Calculated properties

r²SCAN predicts that Cu2Al [P21/m] has a cell volume per atom of 12.4 Å³/atom.

B1WC predicts that TiRuAl2 [F-43m] (at 4 GPa) (remark: without LO-TO splitting) has a highest Γ-point phonon frequency of 403 cm⁻¹.

rev-vdW-DF2 predicts that PtO2 [P63mc] (-1% biaxial strain in the (0001) plane) has a cell volume per atom of 11.9 Å³/atom.

r2SCAN+D3(BJ) gives rhombohedral InTe [R-3m] an E_f of -0.45 eV per atom. In experiments on InTe (I4/mcm), the formation enthalpy is -17.2 kcal/mol, or -0.373 eV/atom (298 K).

GGA-PBEsol predicts that Ru2Si3 [I4/mmm] has a direction-averaged ρλ of 10.29 10⁻¹⁶ Ω m², an in-plane ρ0 × λ (⊥ c) of 9.995 10⁻¹⁶ Ω m² and a c-axis resistivity scaling figure of merit (ρ0λ) of 10.94 10⁻¹⁶ Ω m².

PET-OMat-S (machine-learned potential) predicts that tetragonal Sc₂PtAg [P4/mmm] has an E_f of -0.77 eV per atom.

PET-OMat-S (machine-learned potential) gives NiCo2Cd3 [P4/mmm] (on the lattice of NiCo2Al3) (remark: without LO-TO splitting) a highest Γ-point phonon frequency of 332 cm⁻¹.

PET-OMAD-S (machine-learned potential) predicts that rhombohedral Mn [R-3m] (ε_biax = +2% in the (0001) plane) (remark: without LO-TO splitting) has a highest Γ-point phonon frequency of 304 cm⁻¹.

r²SCAN gives tetragonal Ti₄NbCo [P4/mmm] a cell volume per atom of 16.0 Å³/atom.

HSE06+D3(BJ) predicts that monoclinic TaNbPt₂S₆Se₂ [Cm] (-4.5% equibiaxial strain in (001), other strain components zero) has a calculated energy band gap of 0.00 eV.

GGA-PBEsol predicts that rhombohedral Cs₃InCl₆ [R-3] has a static dielectric constant of 6.5.

r²SCAN gives tetragonal Sr₄PbTeSe₄ [I4/m] (remark: without LO-TO splitting) a highest Γ-point phonon frequency of 150 cm⁻¹.

HSE gives monoclinic SrMgPO₄F [C2/c] a calculated energy band gap of 7.33 eV.

r2SCAN+D3(BJ)-ATM predicts that tetragonal AlBSb₂ [P-4m2] has a cell volume per atom of 23.2 Å³/atom.

MN12-SX gives AlB2N3 [P3m1] (at 2.5 GPa) a calculated smallest direct gap of 5.927 eV.

r2SCAN+rVV10 gives hexagonal YPdP [P6₃/mmc] (ε_biax = +2% in the (0001) plane) a strain energy of 11.18 meV/atom and a mean in-plane stress (negative in compression) of 4.964 GPa.

HSE gives orthorhombic Ca₂PtP [Amm2] a calculated energy band gap of 0.00 eV.

r²SCAN gives orthorhombic Ga₄PAsSb₂ [Amm2] an E_f of -0.30 eV per atom.

GGA-PBEsol gives tetragonal EuC₂ [I4/mmm] (ε_biax = +2% in the (001) plane) (remark: doubtful: the average over energy may be far from the value at the Fermi level itself, and can even change the other way) a density of states within about 0.2 eV of the Fermi energy of 2.407 states/eV per atom, a Fermi-surface average of vF of 0.617 10⁵ m/s and a spin polarisation of the electronic states near the Fermi level of 94.92 %.

MACE-MPA-0 (machine-learned potential) gives Ti2AuNi3Al2 [P-4m2] a modulus of rigidity (Hill average) of 46.23 GPa, a Young's modulus E in the Hill approximation of 126.1 GPa, an elastic stiffness constant C11 of 211.3 GPa, an elastic stiffness constant C12 of 98.19 GPa, an elastic stiffness constant C13 of 147.9 GPa and an elastic stiffness constant C33 of 184.9 GPa.

HISS predicts that monoclinic Pd₅Zn [C2/m] has a calculated energy band gap of 0.00 eV.

GGA-PBEsol gives rhombohedral TiCrC₂ [R3m] a lowest ω_opt(Γ) (< 0 if imaginary) of 274.9 cm⁻¹.

RPA@r2SCAN gives cubic ordered V₃Sn₀.₅Ge₀.₅ [Pm-3] an E_f of -0.26 eV per atom.

RPA@PBEsol predicts that FePtNi2 [P4/mmm] (remark: doubtful: it includes the strain energy of another functional's geometry) has an E_f of -0.22 eV per atom.